a-HfO₂ slab with 6.7 surface OH per nm², reaction Hf(NEtMe)4 → HfC12H32N4(H)* (in which the surface's O-H bond parts, with what it took from the surface in brackets; Hf(NEtMe)4 = tetrakis(ethylmethylamido)hafnium) at a full inhibitor layer of ethanol (bound by EtOH + OH* → C2H5O* + H2O; 5.9 per nm²), less one molecule per cell,, cell footprint 1.19 nm², gas pressure set to 10 Pa; transition-state theory on HSE06-D3(BJ)//r²SCAN+rVV10 (remark: not checked against measurements; a product has no bond to the surface, and might desorb; an unconfirmed saddle; crowded by its periodic images; one patch of a glass that a learned potential made; the product can fall back, so it assumes a further step that takes 1 s; with estimated vibrations); log10 of the net rate per site in s⁻¹, ignoring competing reactions (150 °C) -14.4; log10 of the net rate per site in s⁻¹, ignoring competing reactions (250 °C) -15.2; log10 of the net rate per site in s⁻¹, ignoring competing reactions (350 °C) -15.7